At the hybrid DFT (HSE06) level, the point defect Cu_Hf in zircon-type hafnium orthosilicate (charge 0, spin 3/2, about Cs symmetry, nucleus: O with 1 Si at 1.63 Å, 1 Cu at 1.99 Å and 1 Hf at 2.14 Å, 1.99 Å from the atom with the most spin, mean of 2 alike) (remark: a lower, rearranged state exists; the ground state is unsure) shows a ¹⁷O principal hyperfine coupling constant (smallest in magnitude) of -5.41 MHz, a ¹⁷O A-tensor eigenvalue of intermediate magnitude of -5.71 MHz, a largest-magnitude principal value of the ¹⁷O hyperfine tensor of -48.1 MHz and a core-polarization contribution to the ¹⁷O isotropic hyperfine coupling constant of 11.4 MHz.
At the hybrid DFT (HSE06) level, V_O + S near the interface of a-HfO₂ on a-InGa₃Zn₂O₈ (in the amorphous HfO₂, 0.2 Å away from interface 1) (remark: one site in one model; the passivant doesn't stay bonded at the defect) shows a spin-only total magnetic moment of the supercell, charge state +6 of 0.00 μ_B, a nearest-neighbour distance of the S atom (S–O), q = +6 of 1.522 Å and an atomic charge of S in the intrinsic atomic orbital basis, charge state +6 of 1.68 e.
According to ωB97M-V/C-PCM//B3LYP-D4, Si-H cleavage by NH₂O⁻(aq) in Si(SiH₃)₂F-H (cluster model for Si) (associative pathway, 3 additional explicit waters, etchant concentration 1 mol/L) (remark: this method missed its lab check) has a ΔG of the reactant complex vs. separated reactants (25 °C) of 27.1 kJ/mol, a Gibbs free energy of the first intermediate (adduct) relative to the separated reactants at 25 °C of -39.7 kJ/mol, a ΔG_TS2 relative to the free reactants (Si-O bond forming, T = 25 °C) of 13.1 kJ/mol, a relative free energy at 25 °C of the adduct formed as the second intermediate, with the sum of the isolated reactants set to zero of -13.6 kJ/mol, a relative Gibbs energy of transition state 3 (separated reactants = 0), Si–H bond cleavage and H transfer, 25 °C of 24.5 kJ/mol and a ΔGPC relative to isolated reactants (T = 25 °C) of -127.1 kJ/mol.
According to PBEsol ΔSCF on r2SCAN+rVV10 geometries, a C atom (bonded to 2 C and N) of intact adsorbed aniline on bare Cu2O(111) (coverage 0.81 per nm²) (remark: its lab check passed, but had no case like this; another termination may be more stable; the surface is metastable, as it has a lower form; includes a rearrangement of the slab; less sure, as electrons probably drifted into a level that the hole pulls down) has a C 1s core-level binding energy (CLBE, from the surface's pre-adsorption vacuum level, aligned to one measured peak) of 291.16 eV.
At the RPBE//r2SCAN+rVV10 level, the reaction Ti(NMe2)4 → Ti(NMe2)3* + NMe2* (dissociative adsorption) on clean palladium (111) surface (1.05 nm² surface cell) (remark: r2SCAN+rVV10 missed its lab check on barriers; crowded by its periodic images; its electronic state is in doubt; the saddle may be that of another motion) shows an energy barrier measured from the adsorbed state of 0.71 eV, an ETS − E(separated reactants) of 1.65 eV, a reverse barrier height Eb,rev of -0.07 eV and a maximum uphill energy along the reaction pathway, from any state to any later one of 1.72 eV.
At the RPBE on r2SCAN geometries level, antimony in place of an molybdenum atom in amorphous Mo₂C (mean across local environments, one per site) (remark: not checked against measurements; a learned potential made the glass; some hops differ from the host atom's; sites were chosen for an easy hop of the host's atom) shows a binding energy with an adjacent molybdenum vacancy, positive when binding is favorable of 0.59 eV.
At the DFT (r2SCAN) level, Va_Se-N_Se in zinc(II) selenide (q = -1, point group Cs) (remark: the structure may be metastable in r2SCAN) shows a mean bond length d_N–Zn from the defect N to its 4 nearest Zn atoms (64-atom host supercell, 1×1×1 k-mesh) of 1.966 Å and a total magnetic moment (spin contribution) of 0 μ_B.
According to PBE0-D3(BJ)//ωB97X-D3(BJ), the gas-phase dissociative electron attachment e⁻ + NbCl4(NHtBu) → NbCl4⁻ + NHtBu (remark: not checked against measurements) has a thermochemical threshold Eth(0 K) of 0.05 eV.
According to HISS, Va_Ga-As_Ga in gallium(III) arsenide (N↑ − N↓ equivalent to 1 μB at q = 0 and 0 μB at q = -1) (remark: such values missed their lab check) has a vertical PL energy, conduction band electron captured by the defect at q = 0 of 0.86 eV, a vertical absorption energy for exciting an electron from the defect at charge -1 to the conduction band of 1.44 eV, an Eem for hole capture at q = -1 (vertical, if radiative) of 0.28 eV and a vertical photoionisation energy for hole release from charge state 0 of 0.85 eV.
According to r2SCAN+rVV10, a C atom (in CH3In; bonded to 3 H and In) of reacted InMe3 (split into CH3In (on Co and Si), CH3 (on Co and Si) and CH3 (on Si)) on adsorbate-free (111) surface of CoSi₂ with Si/Co/Si as its top three atomic layers (coverage = 0.91/nm2) (remark: other products may be lower) has an interatomic distance between bonded C and H atoms of 1.09 Å, an interatomic distance between bonded C and In atoms of 2.16 Å and a vertical distance above the highest heavy atom of the adsorbate-free surface of 3.7 Å.
At the r2SCAN ΔSCF level, an In atom (with a share of the trapped electrons; neighbours O at 2.11, 2.14, 2.29 and 2.30 Å; nearest metal Ga at 2.67 Å; 1.62 Å from the defect) at an O vacancy (charge 0; the missing O was bonded to 1 In, 1 Ga and 2 Zn; nearest metals Ga at 1.6 Å, In at 1.6 Å, Zn at 2.7 Å, Zn at 2.9 Å and Ga at 3.1 Å) in amorphous In-Ga-Zn oxide (In:Ga:Zn = 1:1:2) (remark: not checked against measurements; a learned potential made the glass) shows an In 3d chemical shift in binding energy, referenced to the average of all In sites in the defect-free film of -0.18 eV.
According to r2SCAN ΔSCF on r2SCAN+rVV10 geometries, a surface Ru atom (bonded to O and 9 Ru, and to N of the adsorbate; 1.0 Å below the adsorbate-free surface's top heavy atom) beside intact adsorbed SiH2(NEt2)2 on O-precovered Ru(0001) (0.25 ML, hcp sites, 2×2) (coverage = 0.57/nm2) (remark: its lab check passed, but had no case like this; partly dissociated, with a bond stretched by over 18%; at best metastable, as a reacted form is lower; a bond of the surface opens) has a Ru 3d5/2 binding energy (referenced to the Fermi level, calibrated to one measured line) of 280.15 eV, a ΔBE(Ru 3d5/2) vs. the substrate peak of 0.16 eV, an initial-state component of the Ru 3d5/2 binding energy shift with respect to the substrate line of 0.22 eV and a relaxation contribution to the Ru 3d5/2 chemical shift with respect to the substrate peak of -0.06 eV.